{"formula": "Br6 Pd1 Te2", "sg": "P-1", "case": "at 8 GPa", "xc": "optB86b-vdW", "calculated smallest direct gap [eV]": 0.952}
{"formula": "Ag1 Ge2 Pd1 Pt4", "sg": "Cm", "xc": "HSE06", "density of states within about 0.2 eV of the Fermi level [states/eV per atom]": 0.289}